DFT results

Within r2SCAN meta-GGA, P on O's site in beta-Ga2O3 (C2/m) (charge -1, on the O site with 3 Ga at 1.84 to 1.94 Å) is found to have a Ga Bader charge (one atom, 2.2 Å from the defect center) of 1.59 e, an average partial charge from Bader analysis of 2 gallium atoms 2.3 Å away from the defect center of 1.75 e, an average partial charge from Bader analysis of 2 gallium atoms 2.7 Å away from the defect center of 1.88 e, an average partial charge from Bader analysis of 4 oxygen atoms 2.8 Å away from the defect center of -1.31 e, an O Bader charge (one atom, 2.9 Å from the defect center) of -1.31 e and an average partial charge from Bader analysis of 3 oxygen atoms 3.2 Å away from the defect center of -1.30 e.
A surface Ga atom (bonded to 3 N, and to Cl of the adsorbate; 0.2 Å below the adsorbate-free surface's top heavy atom) beside reacted SiMe3Cl (split into C2H6ClSi (on Ga and N) and CH3 (on Ga)) on clean (10-10) surface of GaN (θ = 1.01 nm⁻²) was studied in r2SCAN on r2SCAN+rVV10 geometries (remark: other products may be lower), where its Ga Bader charge (ground state) equals 1.57 e and its Bader charge of Ga with the core hole (hole charge included) equals 1.88 e.